Simulation summary

double perovskite Ca3WO6; r2SCANh, of the electrons alone, at long wavelengths; birefringence: 0.035; refractive index: 1.966
tetragonal NaSr4Al2B8O18Cl3 (P42nm, No. 102); r2SCAN, of the electrons alone, at long wavelengths; birefringence: 0.021; refractive index: 1.646